Calculated properties

We ran Boltzmann equation in r2SCAN on Ba3TiS5 (space group I4/mcm) and found that its proportion of κL due to wave-like phonon tunnelling at 300 K (Boltzmann equation, r2SCAN) is 36.00 %, its lattice thermal conductivity anisotropy ratio κ_max/κ_min at 300 K (BTE, r2SCAN) is 1.06, its lowest principal lattice thermal conductivity at 300 K from the phonon Boltzmann equation with r2SCAN force constants is 0.64 W/m·K, its average phonon broadening relative to mode frequency at 300 K from the BTE with the r2SCAN functional is 7.00 % and its average lattice thermal conductivity at 300 K (r2SCAN) is 0.67 W/m·K.

We ran r2SCAN+rVV10, from the Fermi surface on parkerite-type Bi₂Ni₃Se₂ and found that its mean plasma frequency is 3.60 eV.

We ran harmonic phonons in HSE06 (as a correction to r2SCAN's) on ZnHgMg₂S₄ (space group I4̄2m) and found that its HSE06 mean phonon frequency ⟨ω⟩ is 215 cm^-1, its zero-point vibrational energy calculated with HSE06 is 39.9 meV per atom, its lowest phonon frequency at cell-doubling wavevectors (HSE06, negative if imaginary) is 39 cm^-1, its phonon ω_max (HSE06) is 400 cm^-1 and its per-axis RMS thermal displacement of Zn atoms at 0 K from HSE06 is 0.04862 Å.

When InPtGe (space group F4̄3m) is calculated with r2SCAN meta-GGA, the plasma frequency anisotropy ωp,mid/ωp,max along the principal axes is 1, the solar absorptivity of a planar surface is 38 %, the light transmittance τv of a layer of thickness 200 nm under daylight illumination is 0.00 %, the plasmonic quality factor −ε1/ε2 at 555 nm is 0.01, the reflectivity at 555 nm is 50 % and the reflectance contrast between polarisations at 555 nm is 0 points.

When the (221) face of AuCu3-type Sn₃U is calculated with r2SCAN meta-GGA, the E_surf is 0.70 J m-2.

We ran G0W0 with spin-orbit coupling on Al₄CdAs₄Se (space group Imm2) and found that its calculated E_gap is 2.59 eV.

We ran r2SCAN meta-GGA on ordered Ti₂Ga₀.₅Al₂.₅ (space group P4/m) and found that its cell volume per atom is 15.8 Å³ per atom.

When NbTi₅C₃ (space group C2/m) is calculated with r2SCAN meta-GGA (remark: the magnetic order is undecided), the highest magnetic moment on any atom is 0.06 μB, the μ_0M_s is 0.04 T, the abs(P(EF)) is 27 % and the lowest energy among non-FM spin configurations, referenced to FM is 2 meV per magnetic atom.